Computed values

Formula & Space group & Case & Functional & Remark & Result \\
\hline
hafnium diboride & P6/mmm & Ti diffusing interstitially & r2SCAN meta-GGA & not checked against measurements & migration barrier within the (001) plane 0.83 eV; activation energy for migration in three dimensions 0.91 eV; ΔE (true interstitial − most stable form, on a host atom's site) 0.10 eV; migration barrier for purely interstitial diffusion, without occupying a host lattice site 0.74 eV \\
pristine Ru(0001) & - & band of the symmetric Ru-N stretch of N bonded to two C and two Ru (mixed with the motion of the slab's own bonds; one mode per cell) at the reacting site after the step SiMe3* → SiMe2* + Me* (earlier: SiMe3(NMe2) dissociates at its bond to NMe2), lateral cell size 1.0 nm² & DFT (PBEsol) & such values missed their lab check in r2SCAN+rVV10; the product may have lower forms & ω$_{harm}$ 312 cm⁻¹ \\
(101) surface of α-cristobalite SiO$_2$ with 4.9 Q³ silanols per nm² & - & reaction O-H* + BF3 → O-BF2* + HF (first ligand exchange), periodic cell with a 1.63 nm² cross section & HSE06-D3(BJ)//r²SCAN+rVV10 & r2SCAN+rVV10 missed its lab check on barriers & energy barrier relative to the adsorbed reactants 0.69 eV; ΔE$_{TS}$ (vs. separated reactants) 0.05 eV; reverse barrier from the adsorbed products 0.62 eV; overall activation energy (maximum energy increase from any state to any later state, including desorption) 0.69 eV \\
thermal ALD of TiSi$_2$ on Si-terminated C54 TiSi$_2$(111) using Ti(N(CH$_3$)$_2$)4 followed by SiH$_4$ & - & doses: 10 Pa for 2 s then 100 Pa for 10 s, with 5 s purges & a mean-field microkinetic model on rev-vdW-DF2 (worse than guessing on published processes) & this model missed its lab check; growth from the precursor alone may be false; the model has no sink for the precursor's carbon, so any that stays limits growth; saturation is unsure, as dense layers rebuild the surface; no growth of TiSi2, with solid SiC favoured; that may be false, as this functional puts deposition too far uphill; the precursor alone deposits more if its residues can form a compound & net Si loading per cycle at T = 300 °C 0.00 atoms/nm²; net Si loading per cycle at T = 400 °C 0.0095 atoms/nm²; net Ti loading per cycle at T = 400 °C 0.00 atoms/nm² \\